According to HSE06 + spin-orbit coupling, the Se-doped a-Ti$_{0.50}$Si$_{0.50}$/Si contact (sample 6, dopant on Si site 4 in the film, coordination 6 Ti + 1 Si) has a segregation energy relative to the bulk of -2.78 eV and an electron injection barrier shift of -0.074 eV.

According to kinetic Monte Carlo on BEEF-vdW (VASP), O$_{ads}$ on Os(0001) (O$_2$ dose 1000 L, dosing temperature 350 K) has an O$_{ads}$ coverage of 0.73 ML.

According to the mean of r2SCAN and BEEF-vdW, O adsorbed on monolayer Ni on Ru(0001) under -3.5% strain has an oxygen adsorption energy (θ = 1/4 ML) of -2.56 eV, a differential E$_{ad}$ of O (θ from 1/4 to 1/2 ML) of -1.91 eV, an O adsorption energy (θ = 1/2 → 1 ML) of -0.486 eV, a work function at 1/4 ML relative to the clean surface of 0.78 eV, an out-of-plane O vibration frequency at 1/4 monolayer of 458 cm⁻¹ and a surface–subsurface layer swap energy with adsorbed O of 0.17 eV per atom.

According to r²SCAN, a Σ = 5 (210) boundary in rhodium containing oxygen in interstitial void 1 has a segregation energy normalized by the number of defects of -1.47 eV, a grain boundary energy per unit area of 0.0203 J/m², a GB excess volume of 0.955 Å and a GB resistance-area product (RA) of 0.7677 fΩ m².

At the r2SCAN (our DFT code, on a learned potential's structure, coarse mesh) level, a Σ11(113) grain boundary in Ir with Si for its tight atom shows a segregation energy normalized by the number of defects of -0.36 eV and a grain boundary energy per unit area of 0.169 J/m².

According to r2SCAN (our DFT code, relaxing), a Σ = 11 (113) CSL boundary in copper with C inserted in void 1 and S in place of the loosely packed Cu atom has a segregation energy normalized by the number of defects of -0.302 eV, a grain boundary energy per unit area of -0.554 J/m², a GB excess volume of 2.12 Å and a GB resistance-area product (RA) of 0.908 fΩ m².

At the r2SCAN (our DFT code) level, oxygen on a monolayer of Pd on Ir(111) shows an oxygen adsorption energy (θ = 1/4 ML) of -1.08 eV, a work function at 1/4 ML relative to the clean surface of 0.89 eV and an out-of-plane O vibration frequency at 1/4 monolayer of 468 cm⁻¹.

According to r2SCAN (VASP, relaxed), C substituting for Si in atomic layer 1 of the interface between amorphous Pt$_{0.50}$Si$_{0.50}$ and Si (site 3, coordinated by 1 Pt and 3 Si, sample 1) has a segregation energy relative to the bulk of 0.395 eV, an electron injection barrier shift of 0.0518 eV and an extra volume due to the impurity atom of -14.0 Å^3.

At the HSE06 (CP2K, on relaxed structures, mesh: 1) level, B hopping along Si⁰-Sn(for Si²⁺)-O at a Si(001)/SiO2 interface, model A (entry 32: Si-Si 2.36 Å, Si-O-Si 142°) shows an E$_{form}$ vs. the atom in crystalline Si of 2.18 eV and a final-state energy relative to the initial state of the hop of -0.381 eV.

According to PET-MAD (a learned potential), B migration along the Si⁰-Ge-O path with Ge replacing Si²⁺ at the Si(001)/SiO$_2$ interface under -5.0% strain (model A, entry 32, Si-Si bond length 2.36 Å, Si-O-Si bond angle 142°) has an E$_{form}$ vs. the atom in crystalline Si of 3.36 eV and a final-state energy relative to the initial state of the hop of -1.03 eV.

According to a tunnelling model on HSE06 + spin-orbit coupling, As substituting for Si in plane 4 (site 1, 4 Si neighbors) at the a-Ti$_{0.50}$Si$_{0.50}$/Si interface, wide sample 5 has a log₁₀[ρ$_c$/(Ω cm²)] of -9.36.

At the HSE06 (our DFT code, free layers: 2, k points: 12, layers: 4, vacuum ang: 18) level, the O/Au(111) adsorption system shows an oxygen adsorption energy (θ = 1/4 ML) of 0.396 eV and a work function at 1/4 ML relative to the clean surface of 0.73 eV.

At the HSE06 + spin-orbit coupling level, the selenium impurity occupying germanium site 3 in plane 5, surrounded by 1 Ge and 3 Si, at an amorphous Ti$_{0.50}$(Si,Ge)0.50 contact on Si$_{0.5}$Ge$_{0.5}$ (sample 4) shows a segregation energy relative to the bulk of -0.451 eV and an electron injection barrier shift of -0.602 eV.

At the a tunnelling model on r2SCAN (VASP, relaxed) level, Ga_i in the a-Ti$_{0.50}$(Si,Ge)0.50 layer of a contact to Si$_{0.5}$Ge$_{0.5}$ (site 3, coordination 2 Ge + 2 Si, sample #11) shows a log₁₀[ρ$_c$/(Ω cm²)] of -9.12.

At the PET-MAD (a learned potential) level, a Σ9(114) molybdenum bicrystal with sulfur occupying grain-boundary interstice 2 shows a segregation energy normalized by the number of defects of -2.39 eV, a grain boundary energy per unit area of 0.0317 J/m² and a GB excess volume of 0.739 Å.

According to kinetic Monte Carlo on PET-MAD (a learned potential), O$_{ads}$ on W(110) (O$_2$ dose 1000 L, dosing temperature 250 K) has an O$_{ads}$ coverage of 0.76 ML.

At the PET-MAD (a learned potential) level, oxygen on a monolayer of Al on Pt on Al(111) shows an oxygen adsorption energy (θ = 1/4 ML) of -5.35 eV, a differential E$_{ad}$ of O (θ from 1/4 to 1/2 ML) of -6.08 eV, an O adsorption energy (θ = 1/2 → 1 ML) of -6.70 eV and an out-of-plane O vibration frequency at 1/4 monolayer of 429 cm⁻¹.

At the CCSD(T) at the basis limit level, the H$_2$(H$_3$SiO)Si–OSiH$_3$ species shows a Si-O bond energy of 6.020 eV, a reaction energy with an F atom of -0.910 eV and a ΔE$_{rxn}$ (with CF radical) of -1.786 eV.

At the kinetic Monte Carlo on BEEF-vdW (VASP) level, O$_{ads}$ on Pd(111) (O$_2$ dose 30 L, dosing temperature 700 K) shows an O$_{ads}$ coverage of 0.003 ML.

At the PET-MAD (a learned potential) level, the Σ3(112) GB in Cu with a vacancy at its large-volume site shows a segregation energy normalized by the number of defects of -1.01 eV and a GB excess volume of 0.211 Å.

According to HSE06 (our DFT code, free layers: 2, k points: 12, layers: 7, spin orbit: False), an oxygen adlayer on a Pt(111) slab strained by -0.5% has an oxygen adsorption energy (θ = 1/4 ML) of -1.14 eV, a differential E$_{ad}$ of O (θ from 1/4 to 1/2 ML) of -0.496 eV, an O adsorption energy (θ = 1/2 → 1 ML) of 1.09 eV and a work function at 1/4 ML relative to the clean surface of 0.30 eV.

According to PET-MAD (a learned potential), C hopping along O-Si⁴⁺-O at a Si(110)/SiO2 interface, model A (around 8: Si-O-Si 129° and 153°) at +4.0% strain has a final-state energy relative to the initial state of the hop of -0.545 eV and a diffusion barrier of 1.79 eV.

According to r2SCAN (our DFT code, on a learned potential's structure, grain ang: 15, mesh ang: 36, relaxed ang: 10), a Σ27(115) Rh GB with B_i in cavity 1 has a segregation energy normalized by the number of defects of -1.11 eV and a grain boundary energy per unit area of 0.476 J/m².

At the HSE06 + spin-orbit coupling level, B substituting for Si in atomic plane 2 of the interface between amorphous Ti$_{0.50}$(Si,Ge)0.50 and Si$_{0.5}$Ge$_{0.5}$ (site 1, coordinated by 1 Ge and 3 Si, sample 13) shows a segregation energy relative to the bulk of -0.426 eV and an electron injection barrier shift of 0.164 eV.

At the a tunnelling model on r2SCAN (VASP, relaxed, spin orbit: False) level, In for Si in plane 2 (site 1, with 4 Si as neighbours) at a contact of amorphous Ti0.33Si0.67 on Si, sample 3 shows a log₁₀[ρ$_c$/(Ω cm²)] of -9.13.

According to PET-MAD (a learned potential), O migration along Si²⁺–BH–Si⁴⁺ (BH replacing O) at a thick Si(001)/SiO$_2$ interface (model F, across 28, ∠Si–O–Si = 167°) has a final-state energy relative to the initial state of the hop of -0.480 eV and a diffusion barrier of 1.80 eV.

According to PET-MAD (a learned potential, grain ang: 16, relaxed ang: 12), the Σ3(112) GB of Ir with H_i at site 1 and Si_Ir at the tight site has a segregation energy normalized by the number of defects of -0.289 eV and a GB excess volume of 0.979 Å.

At the r2SCAN (VASP, relaxed) level, S for Si in plane 1 (site 3, with 1 Hf and 4 Si as neighbours) at a contact of amorphous Hf0.50Si0.50 on Si, sample 4 shows a segregation energy relative to the bulk of -1.55 eV, an electron injection barrier shift of 0.0397 eV and an extra volume due to the impurity atom of -0.593 Å^3.

At the r²SCAN level, a 2× Cu Σ5(210) grain-boundary supercell with C inserted interstitially at site 1 shows a segregation energy normalized by the number of defects of -0.894 eV, a grain boundary energy per unit area of 0.507 J/m², a GB excess volume of 0.447 Å and a GB resistance-area product (RA) of 0.4033 fΩ m².

At the CCSD(T) (PySCF, jul-cc-pV(D+d)Z) level, H$_3$Si–SnH$_3$ bond insertion by AlF shows an energy of the insertion transition state relative to the free reactants of 124.63 kJ mol⁻¹, a reaction energy E$_{rxn}$ of -47.87 kJ mol⁻¹ and a S–T splitting of the inserting fragment of 317.12 kJ mol⁻¹.

At the PET-OMATPES (a learned potential) level, a Σ = 5 (210) boundary in cobalt containing fluorine in interstitial void 1 shows a segregation energy normalized by the number of defects of -1.67 eV, a grain boundary energy per unit area of -0.442 J/m² and a GB excess volume of 0.932 Å.

At the PET-MAD (a learned potential) level, Rh Σ11(113) with N_i at GB site 1 shows a segregation energy normalized by the number of defects of 0.232 eV, a grain boundary energy per unit area of 0.737 J/m² and a GB excess volume of 0.569 Å.